Simulation summary

Crystal & Case & Functional & Remark & Boron-11 quadrupole coupling constant (QCC) [MHz] & Quadrupole asymmetry parameter & Atomic spin population (Voronoi partitioning) [electrons] & l = 1 component of the spin population in the atom's PAW sphere [electrons] \\
\hline
hexagonal BN & Al_{B}, at the measured lattice, charge -1, spin 1/2, about Cs symmetry, nucleus: B with 3 N at 1.44 to 1.45 Å, 2.53 Å from the atom with the most spin, mean of 2 alike & HSE06 hybrid DFT & this charge is never the stable one & 3.62 & 0.01 & 0.023 & 0.011 \\